Calculated properties

formula, space group, system, method, remark, result
(CH3)3CNH2/HfN(100) with mixed Hf/N termination, -, -, rev-vdW-DF2, this method missed its lab check, "chemisorption or physisorption energy (negative if bound) -1.27 eV; reaction energy to form it from the gases CH4, NH3 and H2 1.33 eV"
"In-Ga-Zn oxide (amorphous, 2:1:3 metal atomic ratio)", -, "O atom (bonded to 4 Zn; 3.45 Å from the defect) at an O vacancy (charge +2; the missing O was bonded to 2 In and 2 Zn; nearest metals In at 2.3 Å, In at 2.6 Å, Zn at 2.7 Å, Zn at 3.0 Å and Zn at 3.1 Å)", r²SCAN, "not checked against measurements; a learned potential made the glass; without the cell's charged background, about 0.2 eV higher per unit of positive charge; with the core hole its sign may differ", "initial-state contribution to the O 1s binding energy shift from the average over O atoms in the defect-free film 0.53 eV; O 1s binding energy shift without final-state effects, relative to the same atom in the absence of the defect 0.06 eV"
"In-Ga-Zn oxide (amorphous, 1:2:1 metal atomic ratio)", -, "O atom (neighbours Ga at 1.83 Å (which has 4 O), Ga at 1.90 Å (3 O), In at 2.22 Å (6 O); 3.27 Å from the defect) at an O vacancy holding one H (charge 0; as H on metal; the missing O was bonded to 1 In, 1 Ga and 1 Zn; nearest metals Ga at 1.8 Å, Zn at 2.2 Å, In at 2.5 Å, Zn at 3.2 Å and Ga at 3.2 Å)", LAK on r2SCAN geometries, not checked against measurements; a learned potential made the glass; this form is never the stable one in HSE06, isotropic ¹⁷O hyperfine constant a_iso -91.0 MHz; ¹⁷O hyperfine coupling A_xx (smallest-magnitude principal value) -81.0 MHz; intermediate-magnitude principal component of the oxygen-17 hyperfine interaction -81.0 MHz; ¹⁷O hyperfine tensor eigenvalue of greatest magnitude -113 MHz
HfO2/SiO2 on Si0.75Ge0.25(001) strained to Si, -, "O atom (bonded to 2 Si at 1.61 to 1.62 Å with an angle of 152°; 3.0 Å from the defect's centre; 2.4 Å into the amorphous SiO2 from the Si0.75Ge0.25/SiO2 interface at the channel's upper face) at a Si dangling bond (backed by one Ge, one O and one Si) with added S (charge -1; 0.2 Å into the Si0.75Ge0.25 from the Si0.75Ge0.25/SiO2 interface at the channel's upper face) in a stack", PBEsol ΔSCF on HSE06 geometries, atoms' shifts narrowly missed their lab check; one small model of the interface; the alloy is an ordered stand-in, O 1s core-electron binding energy (CEBE) minus its mean inside the amorphous SiO2 on the channel's top face without the defect -0.48 eV; initial-state effect on the O 1s core-level shift relative to the mean O 1s line of pristine amorphous SiO2 on the channel's upper face -0.35 eV; final-state part of the O 1s CLS referenced to the defect-free amorphous SiO2 mean line on the channel's upper face -0.13 eV
diamond (carbon), -, "Si–vacancy pair, total magnetization (μB): 2 for q = 0, 1 for q = -1", r2SCAN + one-dimensional multiphonon theory with HSE06 coupling, "from an extrapolated curve; other routes probably dominate; such values missed their lab check badly, and real capture can be far faster", direct MPE hole capture cross section at room temperature (initial charge -1) 7.7e-21 cm²
corundum (aluminium oxide), -, "F at the O position next to Zr at the Al position, charge +1, spin 1/2, about C1 symmetry, nucleus: O with 4 Al at 1.89 to 2.02 Å, 3.04 Å from the atom with the most spin", r2SCAN on HSE06 geometries, -, ¹⁷O C_Q 2.42 MHz; Voronoi spin population of the atom 0.013 electrons
reaction cyclo[CCCCHCHCH]* → CCHCHCHCC* on Si/Ti-terminated C54-TiSi2(131) (axes a < b < c), -, -, r2SCAN+rVV10//rev-vdW-DF2, not checked against measurements, reaction energy for separately adsorbed reactants and products -0.22 eV
hydroxylated (101) face of α-cristobalite SiO2 with 4.9 OH nm⁻² present as single silanols, -, "band of the scissor of CH2 bonded to two C (one mode per cell) at the reacting site after the step O-H* + SiMe3(NC4H8) → O-SiMe2(NC4H8)* + CH4, computational cell 1.6 nm² in area", PBEsol, "not checked against measurements; the product may have lower forms; rough, from few k-points", IR band intensity per simulation cell (sum over both field directions parallel to the surface) 1.0 km/mol
body-centered cubic tantalum metal, -, P at a substitutional site, r²SCAN, the same calculation in PBEsol missed its lab check, "principal value of the isotropic elastic dipole tensor, P (positive = expansive) -7.3 eV"
a-InGaO (In:Ga = 1:2), -, "H atom (of a hydroxyl; nearest O at 0.979 and 2.08 Å; its O has Ga at 1.96 Å (which has 5 O), In at 2.18 Å (6 O), In at 2.60 Å (4 O)) at interstitial H (charge -1; as a hydroxyl; nearest metals Ga at 2.5 Å, In at 2.7 Å, Ga at 3.1 Å, In at 3.2 Å and Ga at 3.2 Å)", r²SCAN, "such values missed their lab check, which had only other elements; a learned potential made the glass; the structure isn't a minimum in HSE06; metals trap two of the electrons, and in HSE06 such forms are almost never as stable as charge +1; includes a lasting rearrangement of the glass", C_Q (e²qQ/h) of ²H 0.255 MHz; asymmetry parameter η of the electric field gradient tensor 0.06
SiH2Br2* → SiH2Br* + Br* on the Si-terminated Mo5Si3(110) surface, -, -, harmonic transition-state theory on RPBE//rev-vdW-DF2, it probably has a faster way to split, lg(k_fwd/s⁻¹) at 200 °C 4.9; lg(k_fwd/s⁻¹) at 300 °C 6.3; lg(k_fwd/s⁻¹) at 400 °C 7.2; log10 of the reverse reaction rate per site in s⁻¹ at unit coverages and 300 °C -1.9; log10 of the reactive sticking probability at 300 °C -6.5
2H-aluminium nitride, -, "Cr at the Al position, total magnetization (μB): 1 for q = +2, 2 for q = +1", DD-r2SCAN, -, ΔQ in the one-dimensional configuration coordinate diagram (+2/+1) 0.82 amu^½ Å; peak atomic displacement for the +2/+1 charge-state pair 0.08 Å
reaction Ni(Me-amd)* → Ni* + Me-amd* on Ni/Si-terminated NiSi(010) (axes b < a < c), -, "Me-amd: N,N'-dimethylacetamidinate", r2SCAN+rVV10//rev-vdW-DF2, "the same calculation in rev-vdW-DF2 missed its lab check; the barrier may be too low, as DFT didn't follow the whole path", activation energy from the adsorbed reactant 0.65 eV
"In-Ga-Zn oxide (amorphous, 2:3:1 metal atomic ratio)", -, "In atom (bonded to 6 O; 3.89 Å from the defect) at interstitial H (charge -1; as H on metal; nearest metals Zn at 1.6 Å, Zn at 1.8 Å, In at 2.6 Å, Ga at 3.1 Å and Ga at 3.4 Å)", r²SCAN, "not checked against measurements; a learned potential made the glass; usually not the lowest form at this charge; includes a lasting rearrangement of the glass; without the cell's charged background, about 0.2 eV higher per unit of positive charge; with the core hole its sign may differ", "initial-state contribution to the In 1s binding energy shift from the average over In atoms in the defect-free film 0.32 eV; In 1s binding energy shift without final-state effects, relative to the same atom in the absence of the defect -0.02 eV"
luzonite Ga3AlAs4, -, "Br at the As position, ordered alloy", DD-RSH-CAM, -, "d_min(Br–Al), q = +2 2.57 Å; Br off-site displacement, q = +2 0.04 Å; d_min(Br–Al), q = 0 2.50 Å; Br off-site displacement, q = 0 0.06 Å"
product complex of the gas-phase protolysis Pt(MeCp)(CH3)3 + PH3 → Pt(CH3)3(PH2) + MeCpH, -, singlet; MeCpH: 1-methylcyclopentadiene, r2SCAN-D4//ωB97X-D3(BJ), not checked against measurements, enthalpy change from the free reactants at 298 K 26.2 kJ mol⁻¹
Zn monomer at an A step (square microfacet) on Ni(111), -, -, RPBE, -, energy at the lower step edge relative to the terrace -0.582 eV
dissociative electron attachment to the pyridine complex YCl3(C5H5N) in the gas phase yielding YCl2(C5H5N)⁻ and a neutral Cl atom, -, py: pyridine, ωB97M-V//ωB97X-D3(BJ), not checked against measurements, 0 K thermochemical limit for the reaction 3.24 eV
hafnium zirconate, No. 7, "Y at the Zr position next to Y at the Zr position, ordered alloy, ground-state structure in each charge state", HSE06, not checked against measurements, "formation energy relative to the unstrained crystal at -1.5% hydrostatic volume strain, defect charge 0 345 meV; formation energy relative to the unstrained crystal at +1.5% hydrostatic volume strain, defect charge 0 -331 meV; E_form(ε_biax = -2%) − E_form(ε_biax = 0), (001) plane, q = 0 543 meV; E_form(ε_biax = +2%) − E_form(ε_biax = 0), (001) plane, q = 0 -489 meV; ΔE^f (q = 0, σ ∥ [100], ε = -1%) -2 meV; ΔE^f (q = 0, σ ∥ [100], ε = +1%) 0 meV"
a-GaZnO (Ga:Zn = 1:1), -, "O atom (bonded to 1 Ga and 3 Zn at 1.92 to 2.00 Å), quenched structure 3, no defects", HSE06 on r2SCAN geometries, such values missed their lab check; a learned potential made the glass, ¹⁷O QCC (C_Q) -1.94 MHz
amorphous Y2Si2O7, -, "reaction Si-O + NH3 → Si-NH2 + H-O of one molecule with one Si-O bond, at one 1.61 Å bond picked for a low transition state, with the attacked Si bonded to 4 O, and the leaving O to 1 Si and 2 Y at angles of 120° and 130° to the bond", transition-state theory on r2SCAN+rVV10, "not checked against measurements; a learned potential made the glass; other bonds change too; the search is unsure in glasses with a metal; includes the molecule's move from another atom, where it may react more easily; rough, as the saddle's unstable mode wasn't resolved; the attacked bond doesn't fully break; a higher saddle may lie on the way; no tunnelling or back reaction", log10 of the rate constant in s⁻¹ from the pre-reaction complex at 400 °C 2.1; log10 of the rate constant in s⁻¹ from the pre-reaction complex at 900 °C 6.7
O vacancy near the Si(001)/SiO2 boundary (model no. 3), -, "depth 0.4 Å from interface 1 into amorphous SiO2, site bonded to 2 Si, E_F at VBM(Si), relative to gas-phase O2 molecules", HSE06, one site in one model; not checked against measurements, ΔH_f (q = +2) 7.14 eV; ΔH_f (q = +1) 7.41 eV; ΔH_f (q = 0) 4.86 eV
rutile GeO2, P42/mnm, "S migration by the vacancy mechanism, path: the lowest for long-range travel within one plane, on O's site, paired with a vacancy of O, charge +2", HSE06, a rival form or path lies close; not checked against measurements, "minimum eigenvalue of ΔP_ij = P_ij(saddle) − ⟨P_ij(ground state)⟩, averaged over orientations, P being the elastic dipole tensor (positive for expansion) -1.4 eV; second-largest eigenvalue of the migration dipole tensor P_sad − ⟨P_gs⟩, ground state averaged over its orientations, positive sign for dilation 6.7 eV; largest principal value of the saddle-point elastic dipole tensor relative to the orientationally averaged ground-state dipole tensor (positive for lattice expansion) 8.7 eV"
"non-crystalline Si2N2O with 1.7 NH2, 3.4 OH and 3.4 NH terminations per nm²", -, "O atom (bonded to C and Hf; accepting an H bond from N; one of 4 alike) of intact adsorbed Hf(OMe)4, adsorbate coverage of 0.85 per nm²", r2SCAN ΔSCF on r2SCAN+rVV10 geometries, "its lab check passed, but had no case like this; one small patch, and a learned potential made the glass; the surface is metastable, as it has a lower form", "O 1s binding energy (referenced to the vacuum level of the adsorbate-free surface, calibrated to one measured line) 536.25 eV; ΔE_B(O 1s) relative to the substrate line -0.11 eV; O 1s XPS shift due to initial-state effects, measured from the substrate's own peak -0.20 eV; final-state contribution to the O 1s core-level shift relative to the substrate peak 0.09 eV"